Calculated properties

ωB97M-V//r2SCAN+rVV10 run on α-cristobalite SiO2(101) surface with a single-silanol density of 4.9 nm⁻², reaction O-SiH2(NEt2)* + OH → O-SiH2(OH)* + NEt2 (ligand's substitution by a radical; following O-H* + SiH2(NEt2)2 → O-SiH2(NEt2)* + HNEt2; the grafted Si is bonded to one O of the surface), surface supercell of 1.63 nm² (remark: not checked against measurements; no saddle was found) finished: overall barrier (largest rise from any state to a later one, desorption included) = 0.74 eV
r2SCAN molecular dynamics run on chlorinated monoclinic HfO2(-111) with 2.3 terminal and 6.9 bridging Cl per nm², one impact of a neutral 50 eV Ar atom, incident along the normal, aimed at a point 0.1 Å from the highest Hf atom, on a line that passes 0.10 Å from Hf at the top and 1.27 Å from O 1.5 Å below the top, slab at 0 K, depths below the host's highest atom, negative above it (remark: one trajectory, not a mean) finished: distance from the projectile to its nearest atom (at 0.8 fs) = 3.71 Å, distance from the projectile to its nearest atom (at 5 fs) = 3.18 Å, distance from the projectile to its nearest atom (at 9.2 fs) = 2.72 Å, distance from the projectile to its nearest atom (at 13.4 fs) = 2.35 Å, distance from the projectile to its nearest atom (at 17.8 fs) = 2.15 Å, distance from the projectile to its nearest atom (at 22.7 fs) = 1.58 Å
HSE run on zincblende BN, substitutional Zn on the B site, charge +1, spin 1, about C3v symmetry, nucleus: B with 4 N at 1.54 to 1.57 Å, 1.54 Å from the atom with the most spin, mean of 6 alike (remark: in a test radical the isotropic part was over 25% off the all-electron value) finished: isotropic ¹¹B hyperfine coupling a = -7.00 MHz, axial ¹¹B hyperfine coupling b (A∥ = a + 2b) = 0.87 MHz
harmonic transition-state theory on optB88-vdW//rev-vdW-DF2 run on reaction TaH2(NH2)Cp2* → TaH(NH2)Cp2* + H* on N-terminated ε-TaN(10-11) (remark: the same calculation in rev-vdW-DF2 missed its lab check on barriers; an H atom lies under the surface at this top, so a lower path may exist) finished: log10 of the forward rate constant in s⁻¹ (200 °C) = 4.9, log10 of the forward rate constant in s⁻¹ (300 °C) = 6.3, log10 of the forward rate constant in s⁻¹ (400 °C) = 7.3
HSE06 on r2SCAN geometries run on AlP (F-43m) with Sn on 6.25% of the Al sites (1.5×10²¹ cm⁻³), periodic array of neutral dopants, at the undoped r2SCAN lattice, no spin-orbit coupling (remark: this method missed its lab check) finished: optical effective mass (undoped host with as many electrons in rigid bands) = 0.444 m_e, unscreened plasma energy (undoped host with as many electrons in rigid bands) = 2.17 eV
HSE06 on r2SCAN geometries run on In-Ga-Zn oxide (amorphous, 1:2:1 metal atomic ratio), O atom (bonded to 2 In, 1 Ga and 1 Zn; 3.90 Å from the defect) at interstitial H (charge -1; as a hydroxyl; nearest metals Zn at 2.5 Å, Zn at 2.5 Å, Ga at 2.6 Å, Ga at 2.6 Å and Ga at 2.9 Å) (remark: such values missed their lab check; a learned potential made the glass; metals trap two of the electrons, and in HSE06 such forms are almost never as stable as charge +1; includes a lasting rearrangement of the glass) finished: quadrupole coupling C_Q of ¹⁷O = 3.37 MHz
r²SCAN run on Ti diffusion along the coincidence interface of Ru(0001) with O-terminated α-quartz SiO2(0001), 13:4 lattice match, 13.9° rotation, strains of -0.9% and -0.9% in SiO2 (remark: this method missed its lab check; an idealized interface; may depend on the cell's width; metastable, as the host can rebuild around the defect) finished: segregation energy from its most stable site in bulk Ru (negative if bound) = -3.42 eV
r2SCAN+rVV10 run on As2Se3 (amorphous), one CH4 molecule, saddle-point configuration at one amorphous cell's bottleneck, nearest atom 2.2 Å from the bottleneck center in the gas-free matrix, minimum penetrant–matrix distance H–As 2.57 Å (remark: a learned potential made the glass; one of the path's saddles is unconfirmed, so the barrier may be too low; a lower path may be missing) finished: harmonic wavenumber of the guest with the glass held still (7th highest mode) = 1310 cm-1, harmonic wavenumber of the guest with the glass held still (8th highest mode) = 1300 cm-1, harmonic wavenumber of the guest with the glass held still (9th highest mode) = 1290 cm-1, harmonic wavenumber of the guest with the glass held still (10th highest mode) = 340 cm-1, harmonic wavenumber of the guest with the glass held still (11th highest mode) = 310 cm-1, harmonic wavenumber of the guest with the glass held still (12th highest mode) = 260 cm-1
HSE run on cubic Y2O3 (Ia-3), F migration by the vacancy mechanism, path: the lowest for long-range travel, on O's site, paired with a vacancy of O, charge +3 (remark: the pair may not be bound; not checked against measurements) finished: migration barrier = 1.11 eV
LAK on r2SCAN geometries run on In-Ga-Zn oxide (amorphous, 1:3:6 metal atomic ratio), O atom (neighbours Ga at 1.86 Å (which has 4 O), Ga at 1.88 Å (4 O), Zn at 2.02 Å (4 O), Zn at 2.18 Å (4 O); H at 2.25 Å; 2.25 Å from the defect) at interstitial H (charge -1; as H on metal; nearest metals Zn at 1.7 Å, Ga at 1.9 Å, Zn at 2.1 Å, Ga at 2.4 Å and Zn at 2.9 Å) (remark: such values missed their lab check; a learned potential made the glass; usually not the lowest form at this charge) finished: quadrupole coupling C_Q of ¹⁷O = 3.02 MHz, field-gradient asymmetry η = 0.37
PBE0-D3(BJ) on r2SCAN+rVV10 geometries run on glassy SiO_x at x = 1.5 (Si44O66 structural model), one Ar atom, most stable location in one simulation box, center-to-nearest-atom distance in undisturbed glass: 3.08 Å, shortest contact: Ar···O 3.14 Å (remark: not checked against measurements; the glass is a bond-switching model) finished: solution energy (from the free gas, negative if bound) = -0.19 eV
r²SCAN run on zinc-blende AlSb, Cl_{Sb} defect, charge-neutral defect, Cl relaxed from the lattice site to an interstitial-like position next to a vacancy finished: distance from Cl to Al (the 2 nearest Al among the neighbors of Cl and of its starting site) = 2.38 Å, stretching force constant between Cl and Al (the 2 nearest Al among the neighbors of Cl and of its starting site) = 1.5 eV/Å², distance from Cl to Al (the 3rd to 4th nearest Al among the neighbors of Cl and of its starting site) = 3.24 Å, stretching force constant between Cl and Al (the 3rd to 4th nearest Al among the neighbors of Cl and of its starting site) = 0.4 eV/Å²
r2SCAN+rVV10//rev-vdW-DF2 run on solid Al2(OSiMe3)2Cl4, molecular crystal, space group P21/c, 2 formula units per primitive cell (remark: the same calculation in rev-vdW-DF2 missed its lab check on differences between like compounds; melting and decomposition are ignored) finished: log10 of the vapor pressure in Pa (25 °C) = -1.0, log10 of the vapor pressure in Pa (50 °C) = 0.4
r²SCAN run on 4H-SiC, nearest-neighbor N_{C}–Sc_{Si} pair, 4H, q = 0, C site (4 × Si at 1.88–1.90 Å) + Si site (4 × C at 1.88–1.89 Å) (remark: such values missed their lab check) finished: initial-state Si 2p binding-energy shift from the perfect crystal (mean over 3 atoms 2.3 Å from the defect's centre) = 0.57 eV, initial-state C 1s binding-energy shift from the perfect crystal (mean over 2 atoms 2.7 Å from the defect's centre, the lower in value of 2 sorts there) = -0.92 eV, initial-state C 1s binding-energy shift from the perfect crystal (one atom 2.7 Å from the defect's centre, the higher in value of 2 sorts there) = -0.83 eV, initial-state C 1s binding-energy shift from the perfect crystal (one atom 2.8 Å from the defect's centre) = 0.43 eV, initial-state C 1s binding-energy shift from the perfect crystal (one atom 3.1 Å from the defect's centre) = 0.24 eV, initial-state Si 2p binding-energy shift from the perfect crystal (mean over 2 atoms 3.3 Å from the defect's centre) = -0.12 eV
a collision-limit estimate on CCSD(T)//PBE0-D3(BJ) run on gas-phase reaction Li(triaz) → Li + triaz, triaz: 1,3-diisopropyltriazenido (remark: not checked against measurements; the program warned about an electronic state) finished: log10 of an upper bound on the high-pressure rate constant in s⁻¹ (200 °C) = -23.9, log10 of an upper bound on the high-pressure rate constant in s⁻¹ (300 °C) = -16.7, log10 of an upper bound on the high-pressure rate constant in s⁻¹ (400 °C) = -11.7
PBEsol on r2SCAN geometries run on hexagonal MoP (P-6m2, No. 187), Be diffusion via vacancies, P sublattice, paired with V_P, rich limits at the elemental references or the onset of spontaneous vacancy formation, other compounds not considered (remark: the same calculation in r2SCAN missed its lab check; diffusion in real samples may be far faster) finished: activation energy of diffusion with equilibrium vacancies (Mo-rich) = 3.80 eV, activation energy of diffusion with equilibrium vacancies (P-rich) = 5.32 eV
PBEsol ΔSCF on r2SCAN geometries run on α-GaN, nearest-neighbor Cd_{Ga}–F_{N} pair, charge -1, atom: F with 2 Ga at 1.88 to 2.03 Å and 1 Cd at 2.24 Å, part of the defect (remark: such values missed their lab check, which had only other elements) finished: core-level F 1s binding-energy shift (relative to F on N's site at charge +2) = -2.38 eV
HSE06 on r2SCAN geometries run on amorphous In-Ga oxide (In:Ga = 1:5), O atom (neighbours Ga at 1.84 Å (which has 4 O), Ga at 1.88 Å (4 O), In at 2.15 Å (4 O); 3.6 Å from the defect) at an O vacancy holding one H (charge -1; as H on metal; the missing O was bonded to 1 In and 2 Ga; nearest metals Ga at 1.4 Å, Ga at 1.6 Å, In at 2.4 Å, Ga at 2.8 Å and Ga at 3.4 Å) (remark: such values missed their lab check; a learned potential made the glass; metals trap two of the electrons, and in HSE06 such forms are almost never as stable as charge +1) finished: quadrupole coupling C_Q of ¹⁷O = 5.37 MHz, field-gradient asymmetry η = 0.86
r²SCAN run on amorphous In-Zn oxide (In:Zn = 5:1), O atom (of those within 4 Å) whose 1s level changes most at an O vacancy holding two H (charge 0) (remark: such values missed their lab check; a learned potential made the glass; some sites aren't minima in HSE06; some sites include a lasting rearrangement of the glass) finished: size of the quadrupole coupling C_Q of ¹⁷O (mean over 8 sites) = 3.06 MHz, size of the quadrupole coupling C_Q of ¹⁷O (lowest of 8 sites) = 1.92 MHz, size of the quadrupole coupling C_Q of ¹⁷O (highest of 8 sites) = 4.35 MHz, scatter (1σ) of the size of the quadrupole coupling C_Q of ¹⁷O (over 8 sites) = 0.99 MHz, size of the quadrupole coupling C_Q of ¹⁷O (mean over the 3 sites where it's bonded to 3 In and 1 Zn) = 3.79 MHz, size of the quadrupole coupling C_Q of ¹⁷O (mean over the 4 sites where it's bonded to 4 In) = 2.19 MHz
HSE run on monoclinic ZrO2 (P21/c), Ta on Zr's site next to interstitial H, in its lowest form at each charge (remark: the supercell may bias an open shell's anisotropy; not checked against measurements) finished: slope of the formation energy with tensile biaxial strain in the (001) plane (charge -1, Fermi level at the valence band top) = -94 meV/%, slope of the formation energy with tensile strain under uniaxial stress along [100] (charge -1, Fermi level at the valence band top) = -52 meV/%
LAK on r2SCAN geometries run on amorphous Ga-Zn oxide (Ga:Zn = 1:1), O atom (bonded to 2 Ga and 1 Zn at 1.81 to 1.94 Å), defect-free, quenched sample 7 (remark: such values missed their lab check; a learned potential made the glass) finished: quadrupole coupling C_Q of ¹⁷O = 4.87 MHz
B3LYP-D4/C-PCM with no outer waters run on [As(H3SiO4)2(OH)] in water, trigonal pyramidal, singlet, ligand bound by 2 O, protonated at O ×6; ligand, in any protonation state: silicate finished: O-H bond length of the most positive H = 0.969 Å, zero-point energy = 286.1 kJ/mol, coordination number of As = 3
HSE06 on r2SCAN geometries run on amorphous In-Ga-Zn oxide (In:Ga:Zn = 1:4:1), O atom (bonded to 1 In, 1 Ga and 2 Zn; to 1 In, 1 Ga and 1 Zn without the defect; 2.27 Å from the defect) at interstitial H (charge -1; as H on metal; nearest metals Ga at 1.7 Å, Ga at 1.8 Å, Ga at 2.6 Å, Zn at 2.7 Å and In at 3.1 Å) (remark: such values missed their lab check; a learned potential made the glass; usually not the lowest form at this charge) finished: quadrupole coupling C_Q of ¹⁷O = 3.73 MHz
LAK on r2SCAN geometries run on In-Ga-Zn oxide (amorphous, 3:2:1 metal atomic ratio), O atom (bonded to 3 In and 2 Zn; 3.43 Å from the defect) at interstitial H (charge +1; as a hydroxyl; nearest metals Ga at 2.4 Å, Zn at 2.7 Å, In at 2.7 Å, Ga at 2.8 Å and In at 3.2 Å) (remark: such values missed their lab check; a learned potential made the glass) finished: quadrupole coupling C_Q of ¹⁷O = -2.99 MHz
r²SCAN run on cubic ordered ZnSe0.25S0.75 (P-43m, No. 215), Ca_{Zn} defect, ordered alloy finished: Bader charge of the Ca atom (defect charge 0) = 1.49 e
LAK on r2SCAN geometries run on amorphous gallium-zinc oxide (5:1 Ga:Zn), Zn atom (bonded to 4 O; 2.42 Å from the defect) at an O vacancy holding one H (charge +1; as H on metal; the missing O was bonded to 2 Ga and 1 Zn; nearest metals Ga at 1.8 Å, Ga at 2.2 Å, Zn at 2.4 Å, Ga at 2.9 Å and Ga at 3.1 Å) (remark: such values missed their lab check; a learned potential made the glass) finished: quadrupole coupling C_Q of ⁶⁷Zn = 40.5 MHz
GGA-PBEsol run on theta-Al2O3, Pt_{i} defect, most stable configuration on the diffusion path (remark: a rival form or path lies close; not checked against measurements) finished: relaxation volume (charge +2, Fermi level at the valence band top) = 23.4 Å³, relaxation volume (charge +2, Fermi level at the conduction band bottom) = 37.8 Å³
PBEsol on r2SCAN geometries run on Nb2N (P-31m), Pd on N's site, the lowest of the inequivalent sites (remark: not checked against measurements) finished: solution energy (against bulk Pd and N2) = 7.46 eV
binary-encounter-Bethe (BEB) theory on G0W0 levels//ωB97X-D3(BJ) run on gaseous Ti(OMe)4(AsH3), name: (arsine)tetramethoxotitanium (remark: not checked against measurements) finished: total electron-impact ionization cross section at 10 eV = 0.0374 Å², total electron-impact ionization cross section at 12 eV = 1.27 Å², total electron-impact ionization cross section at 15 eV = 4.13 Å², total electron-impact ionization cross section at 20 eV = 10.6 Å², total electron-impact ionization cross section at 30 eV = 19.7 Å², total electron-impact ionization cross section at 50 eV = 27.2 Å²
HSE run on tetragonal HfSiO4 (I41/amd, No. 141), Sb_{Hf} defect, total magnetization (μB): 1 for q = -4, 0 for q = -5 (remark: one charge is never the lowest (negative U); it has rearranged away from the named sites; an unsure charge correction) finished: transition level above valence band (-4/-5) = 6.47 eV, transition level below conduction band (-4/-5) = 0.77 eV
PBEsol on rescaled r2SCAN geometries run on cubic AuAl2 (Fm-3m, No. 225), S_{i} defect, S kicks out one Au and occupies its site, S2 partial pressure of 1 bar, neglecting compound formation (remark: not checked against measurements; the lowest interstitial has a host atom off its site, which may take a high barrier to reach; in the undisturbed crystal it would dissolve less, bind to vacancies more strongly and perhaps move faster) finished: log10 of the solubility in S atoms per host atom (100 °C) = -16.2, log10 of the solubility in S atoms per host atom (400 °C) = -10.8, log10 of the solubility in S atoms per host atom (800 °C) = -8.2
r²SCAN run on hexagonal VSi2 (P6222, No. 180), C40 structure, (0001)[01-10] shear, all other stress components relaxed finished: distance between the Si-Si neighbours that the load stretches most (at 17.5% shear strain) = 2.623 Å, distance between the Si-Si neighbours that the load stretches most (at 21% shear strain) = 2.655 Å, distance between the Si-Si neighbours that the load stretches most (at 22.8% shear strain) = 2.656 Å, distance between the Si-Si neighbours that the load stretches most (at 24.5% shear strain) = 2.609 Å